Computed values

r2SCAN+U gives FeTa2VO8 in P2 a computed band gap of 1.39 eV.

DD-r2SCANH with spin-orbit coupling predicts that AgBiS$_{2}$ in #227 has an excess of the least direct gap over the band gap by DD-r2SCANH of 0.64 eV.

r2SCAN+D4 predicts that (C4H4N2)(Br2) in C2/m has a strongest infrared line of 25 cm⁻¹, a strength of the strongest infrared line of 151 km/mol per formula unit, a strength per volume of all the infrared lines of 6.90 km/mol per Å³, a share of the strongest infrared line in the strength of all of 27 % and a highest vibration at Γ, without the longitudinal shift of 3182 cm⁻¹.

r2SCAN gives Na$_{2}$PtHgBi$_{2}$ in #122 a net moment of 0.00 μB/atom.

r2SCAN predicts that Lu$_{2}$CuRuO$_{6}$ in #14 has a net moment of 0.00 μB/atom.

HSE06 predicts that KBrO$_{3}$ in #160 has a computed band gap of 5.00 eV.

r2SCAN predicts that AlBO3 in R-3 has a net moment of 0.00 μB/atom.

r2SCAN+U predicts that Ba$_{2}$CrTaO$_{6}$ in #225 has a density of 7.66 g/cm³ and an energy above competing phases of -69 meV/atom.

r2SCAN+D4 gives LiAuCl2 in R-3m a volume of 20.9 Å³/atom.

r2SCAN+U gives LuFe$_{4}$Hf$_{3}$O$_{12}$ in #1 a volume of 11.8 Å³/atom.

PBEsol+DMFT at 600 K predicts that rutile RhO$_{2}$ (double counting: following, kelvin: 600) has a magnetic ions' share of the states at the poorer edge of the gap by DMFT, taken as 0 if there is no gap or a wide band sets it of 0.0 %.

r2SCAN gives Li$_{2}$AlRhO$_{4}$ in #12 a density of 4.95 g/cm³, an energy above competing phases of 7 meV/atom and a cohesive energy of 5.13 eV/atom.

r2SCAN+rVV10 gives Ba2BiNbN2 in P21/m a bulk modulus of 42 GPa.

r2SCAN+U predicts that MgMnSi$_{2}$O$_{6}$ in #15 has a volume of 10.9 Å³/atom.

Experimentally, CuS (P63/mmc) has a density of 4.76 g/cm³ and a cohesive energy of 668 kJ/mol (heats of formation). r2SCAN gives covellite CuS in P63/mmc a density of 4.73 g/cm³, an energy above competing phases of 8 meV/atom, a cohesive energy of 3.71 eV/atom and a states at Fermi level of 0.28 per eV per atom.

r2SCAN+rVV10 gives NbMo3Co3 in P-6m2 a density of 9.71 g/cm³, a cohesive energy of 5.63 eV/atom and a states at Fermi level of 0.681 per eV per atom.

r2SCANh predicts that LiMgP$_{7}$ in #198 has a computed band gap of 2.05 eV.

r2SCAN gives Zr2CAs in P63/mmc a bulk modulus of 169 GPa, a shear modulus of 106 GPa and a Young's modulus of 264 GPa.

r2SCAN gives Mg$_{3}$Ni$_{5}$Ga$_{2}$H$_{3}$ in #123 a volume of 10.6 Å³/atom.

PBE predicts that CeIr$_{3}$Al$_{2}$ in #191 has a largest atomic moment of 0.39 μB, a magnetisation of 0.04 T, a size of the spin polarisation at Fermi level of 45 % and a lead of parallel spins over the best other order of 1 meV per magnetic atom.

r2SCAN+U+rVV10 gives InCrO$_{3}$ in #161 a density of 6.54 g/cm³ and an energy above competing phases of 38 meV/atom.

r2SCAN predicts that Ta$_{2}$MoBC in #63 has a net moment of 0.00 μB/atom.

r2SCAN predicts that Co$_{6}$AlB$_{6}$ in #65 has a density of 6.99 g/cm³, a cohesive energy of 5.57 eV/atom and a states at Fermi level of 0.333 per eV per atom.

r2SCAN+rVV10 predicts that Cs$_{2}$NaScI$_{6}$ in #225 has a net moment of 0.00 μB/atom.

r2SCAN+D4 predicts that LuTeF$_{7}$ in #90 has an energy of formation of -3.15 eV/atom.

HSE06 gives Mo$_{2}$SiS$_{6}$ in #39 a computed band gap of 2.01 eV.

PBE gives Rb$_{2}$CdO$_{2}$ in #60 an energy of formation of -1.08 eV/atom.

r2SCAN+rVV10 predicts that ScWCl6 in Fm-3m has a density of 3.15 g/cm³, an energy above competing phases of 261 meV/atom and a cohesive energy of 4.08 eV/atom.

PBE predicts that La2CuAlO5 in P-6m2 has an energy of formation of -2.72 eV/atom.

r2SCAN+rVV10 gives Tl2HgSb2Te5 in R3m a density of 7.31 g/cm³, an energy above competing phases of 26 meV/atom and a cohesive energy of 2.56 eV/atom.

PET-OMat gives GdRh$_{2}$GeSi in #107 (temperature: 1200) a mean linear thermal expansion from 300 K to 1200 K in dynamics under a universal potential of 11.8 10⁻⁶/K and a largest less least expansion among the cell's axes, from 300 K to 1200 K, in dynamics under a universal potential of 9.2 10⁻⁶/K.

r2SCANh gives HgMoO$_{4}$ in #15 an energy of formation of -1.55 eV/atom.